DFT results

mBEEF gives a two-dimensional (2D) nanosheet of monoclinic niobium molybdenum sulfide (NbMo3S8) (Cm) (2 layers thick) a work function of 6.28 eV. HSE06 hybrid DFT gives the (11-20) surface of SrCaNiZn (R3m) (4.2 Å film) a work function of 2.63 eV.